Calculated properties

a learned potential, in random cells that it relaxed and DFT didn't gives LaGaSi (space group I41md) (pair: Ga Si) an ordering energy by a learned potential, in cells that it relaxed and DFT didn't of 9 meV per atom.